Simulation summary

According to HSE, the (11-20) surface of Cs4BeP2 (R-3m) (6.0 Å film) has a VBM depth below vacuum of 1.84 eV.
According to HSE, the (100) facet of CdFrP (P4/nmm, no. 129) (6.7 Å film) has a VBM depth below vacuum of 3.45 eV.
According to HLE17, a two-dimensional crystal of GaInS₃ (Cmc2₁, no. 36) (2 layers) has a VBM depth below vacuum of 8.38 eV.
According to HISS, a thin (010)-oriented layer of AlYO₃ (about 11 Å thick (on the ordered crystal's own axes)) has a VBM depth below vacuum of 7.84 eV.
At the r²SCAN level, the (100) facet of MgBa₂B₂S₆ (C2/m, no. 12) (5.0 Å film) shows a VBM depth below vacuum of 4.36 eV.
At the HISS level, the (110) facet of Mn₃Cd₂O₈ (C2/m, no. 12) (15.1 Å film) (remark: not the ground state) shows a VBM depth below vacuum of 7.67 eV.
According to r2SCAN+rVV10, the (010) facet of alpha-PbO₂ (5.9 Å film) has a VBM depth below vacuum of 7.72 eV.
At the MS-B86bl level, the (001) facet of thenardite-type Cd₂SiO₄ (11.8 Å film) shows a VBM depth below vacuum of 6.57 eV.
At the sX-LDA level, the (001) facet of GeSi₂ (Pmna, no. 53) (8.3 Å film, hydrogen-capped) shows a VBM depth below vacuum of 5.14 eV.
At the OFR2 level, the (110) surface of M-YTaO4 (C2/c) (14.2 Å film) shows a VBM depth below vacuum of 5.15 eV.
At the r2SCAN+D3(BJ)+SOC level, the (110) facet of ordered Sn₀.₂₅Ge₀.₇₅ (I4̄2d, no. 122) (6.3 Å film, hydrogen-capped) shows a VBM depth below vacuum of 4.71 eV.
According to GGA-PBEsol, the (110) facet of TiCs₂F₆ (Fm3̄m, no. 225) (9.5 Å film) has a VBM depth below vacuum of 8.28 eV.
At the GGA-PBEsol level, the (010) surface of Mg2CdHgSe4 (Cm) (6.4 Å film) shows a VBM depth below vacuum of 5.77 eV.
According to r2SCAN+D3(BJ)-ATM, the (010) facet of VCa₂O₄ (Pbam, no. 55) (9.2 Å film) has a VBM depth below vacuum of 2.99 eV.
At the r2SCAN+D3(BJ) level, the (100) facet of CuSr₂Ge₂O₇ (P4̄2₁m, no. 113) (12.4 Å film) shows a VBM depth below vacuum of 4.72 eV.
At the HSE06+D3 level, a two-dimensional crystal of SnHf₄S₁₀ (C2/m, no. 12) (2 layers) shows a VBM depth below vacuum of 7.11 eV.
According to WC, the (010) facet of BaSI (C2/m, no. 12) (12.7 Å film) has a VBM depth below vacuum of 4.30 eV.
At the GGA-PBEsol level, Cd_Ga (next to 1 In, 1 S and 2 Se) in a sheet of GaIn₃Se₃S (1 in 4) shows a VBM depth below vacuum of 5.74 eV.
According to HSE, the (110) facet of NaCl-type BaPo (5.0 Å film) has a VBM depth below vacuum of 4.76 eV.
At the HSE level, the (010) facet of Sc₂SbBi (Pbcm, no. 57) (3.6 Å film) shows a VBM depth below vacuum of 5.27 eV.
At the r2SCAN+rVV10 level, the (110) surface of Pb4SnS5 (I4/m) (13.1 Å film) shows a VBM depth below vacuum of 4.48 eV.
At the r²SCAN level, the (100) facet of RhCs₂F₄Cl₂ (I4/mmm, no. 139) (10.4 Å film) shows a VBM depth below vacuum of 6.59 eV.
According to PBEsol+D3, the (010) facet of CdBe₂Se₃ (Fdd2, no. 43) (17.4 Å film) has a VBM depth below vacuum of 5.71 eV.
According to r2SCAN+SOC, the (110) facet of Ti₃Te₄ (C2/m, no. 12) (7.1 Å film) has a VBM depth below vacuum of 4.61 eV.
At the HSE level, the (001) facet of AgYS₂ (P4̄2₁m, no. 113) (8.2 Å film) shows a VBM depth below vacuum of 6.16 eV.
At the rVV10 level, a two-dimensional crystal of Ga₃SeS₂ (Cm, no. 8) (2 layers) (remark: doubtful) shows a VBM depth below vacuum of 5.62 eV.
According to HSE12s, a two-dimensional crystal of PtVSSe₃ (Cm, no. 8) (1 layer) (remark: doubtful: this k-mesh is coarse for a metal) has a VBM depth below vacuum of 6.08 eV.
According to PBEsol+D3(BJ)+U, the (010) facet of ZnHgMgS₃ (Imm2, no. 44) (8.0 Å film) has a VBM depth below vacuum of 5.83 eV.
According to HSE, the (010) facet of ScO₂ (C2/m, no. 12) (6.7 Å film) has a VBM depth below vacuum of 5.67 eV.
According to PBEsol+D3(BJ), a two-dimensional crystal of BiSb₂GaTe₆ (Cm, no. 8) (3 layers) (remark: doubtful) has a VBM depth below vacuum of 4.79 eV.
According to TASK, the (110) surface of NaTaN2 (I-42d) (7.5 Å film) has a VBM depth below vacuum of 3.56 eV.
According to GGA-PBEsol, a two-dimensional crystal of MoTaSe₃Te has a VBM depth below vacuum of 5.23 eV.